formula & system & method & remark & infrared intensity I$_⊥$ (per cell, field perpendicular to the surface plane) [km/mol] \\
\hline
α-cristobalite SiO2(101) with 4.9 single silanols per nm² & band of the O-H stretch of weakly hydrogen-bonded OH bonded to Si (the higher in wavenumber of 2 such; one mode per cell) at the reacting site before the step O-HfI3* + H → O-HfI2* + HI (earlier: HfI4 binds at O-H and loses I as HI), 1.6 nm² cell & rev-vdW-DF2 & not checked against measurements & 130 \\